Computed values

Calculations on POF (space group P21) with HSE06+D3 yield a shortest O nearest-neighbour distance of 1.605 Å and a longest O bond length in the first coordination shell of 1.642 Å.

With r²SCAN, we obtain for VMnGaC (space group P-6m2) an electronic DOS in a window of about ±0.2 eV centered on the Fermi energy of 0.349 states/eV per atom, a spin polarization P close to the Fermi level of -37.11 % and a maximum spin magnetic moment on a single atom of 2.915 Bohr magnetons.